First-principles data

HfTi3 (P63/mmc) | r2SCAN | shear modulus: 53 GPa | tensile modulus: 137 GPa
CrFeAs2 (#58) | r2SCAN (remark: the magnetic order is undecided) | largest atom-resolved magnetic moment: 2.82 μ_B | saturation magnetic polarisation Js: 1.01 T | absolute DOS spin polarization at EF: 54 % | energy advantage of parallel spin alignment over the best alternative arrangement: 4 meV per magnetic atom
LaCoSiN (#129) | r2SCAN | frequency of the lowest Γ-point optical mode: 111 cm⁻¹ | frequency of the highest optical mode at q = 0 neglecting LO–TO splitting: 735 cm⁻¹
ordered Mg0.2Cd0.8S (#82) | DD-r2SCANH with spin-orbit coupling | calculated electronic band gap: 3.19 eV
(331) ordered Mg0.75Cd0.25Se surface (#215) | r2SCAN | γ_surf: 0.64 J/m²
TaMoC (#12) | the Boltzmann equation for a metal (on r2SCAN's electron-phonon coupling, with PBEsol's spin-orbit correction) | electron MFP at 300 K (r²SCAN, incl. SOC correction if any): 8.4 nm | electron-phonon resistivity ρe-ph at T = 300 K: 18.45 μΩ·cm | r2SCAN square-wire resistivity ρ (w = 8 nm, T = 300 K, any SOC correction included): 29.8 μΩ·cm | Drude relaxation time at 300 K (r2SCAN, with any spin-orbit correction): 13.4 fs | ratio of worst-direction to best-direction resistivity in r2SCAN, after any SOC correction: 1.59 | ρph(300 K) along the best-conducting direction (r2SCAN, SOC-corrected where applicable): 14.54 μΩ·cm
PbLaO (#129) | r2SCAN | B0: 62 GPa
(331) zinc-blende GaAs surface (#216) | r2SCAN (remark: may be polar) | γ_surf: 0.98 J/m² [experimental value: GaAs (F-43m): surface energy = 0.73 J/m² (single crystal, (110) face, indentation bend fracture)]